First-principles data

Formula & Symmetry & Method & Result \\
\hline
Mg3Rh4Sb & R-3m & r²SCAN & unscreened plasma energy of free electrons 4.11 eV; lowest plasmon 18.03 eV; plasmonic quality −ε1/ε2 at 633 nm 0.10; sunlight absorbed by an opaque piece 44 %; daylight through a 10 nm film 27 %; width of hyperbolic range 0.00 eV \\
AgFe3H6O14S2 & R-3m & r2SCAN+U & electrons per atom (filled shells, S 3p) 1.2; band centre from the valence band top (filled shells, S 3p) -6.99 eV; electrons per atom (filled shells, O 2p) 5.0; band centre from the valence band top (filled shells, O 2p) -3.67 eV \\